Computed values

| Crystal | Case | Theory | Remark | Cl character at the bottom of the conduction band [%] | Spin splitting at the bottom of the conduction band (E_minority − E_majority) [eV] |
|---|---|---|---|---|---|
| Cl-doped 2H-WSe2 (P63/mmc) with 1% of Se sites substituted (3.2×10²⁰ cm⁻³) | bulk layered crystal, periodic array of neutral dopants, at the undoped r2SCAN+rVV10 lattice, no spin-orbit coupling | TASK on r2SCAN+rVV10 geometries | not checked against measurements | 1.7 | 0.023 |